With r2SCAN ΔSCF on r2SCAN+rVV10 geometries, we obtain for a Cl atom (in Cl2Hf; bonded to Hf; accepting an H bond from O) of the adsorbed product of the step O-H* + O-HfCl3* → (O)2HfCl2* + HCl (earlier: HfCl4 binds at O-H and loses Cl as HCl) on OH-terminated amorphous HfO$_2$ (6.7 OH nm⁻²) (0.84 nm⁻² coverage) (remark: not checked against measurements; one small patch, and a learned potential made the glass; the product may have lower forms) a Cl 2p3/2 XPS chemical shift referenced to the Cl atom bonded to Hf in the free HfCl$_4$ molecule of -3.12 eV, a Cl 2p3/2 BE shift, initial-state part (reference: Cl bonded to Hf in gas-phase HfCl$_4$) of -2.10 eV and an electronic relaxation part of the chlorine 2p3/2 XPS shift, referenced to Cl attached to Hf in HfCl$_4$ vapour of -1.02 eV.